Calculated properties

[r2SCAN meta-GGA] CsIn(TeO3)BrCl (P21/c): heat of formation = -1.55 eV per atom
[DFT (PBEsol)] Sc3ZnAl7Ge (scandium zinc aluminum germanide) (Pmmm): ρ(300 K) = 10.5 μΩ cm
[r2SCAN, from the optical spectrum] Hg2TeF5 (Cm), wavelength: 633, thickness: 10: intraband plasma frequency = 2.41 eV
[HSE06, on the structure from r2SCAN, of the electrons alone, at long wavelengths] AlSnF5 (aluminum tin fluoride) (P2/c): birefringence at the HSE06 level = 0.144, index of refraction calculated with HSE06 = 1.567